Calculations on the Ag_Mg defect in ordered SrMg0.5Zn0.5 in Fm-3m (1 in 8) with HSE06 yield a DOS within ~0.4 eV of EF of 0.690 states/eV per atom.

Calculations on ordered In0.5Ga0.5AlS3 in R3 with LDA yield an electron effective mass of 0.15 m_0.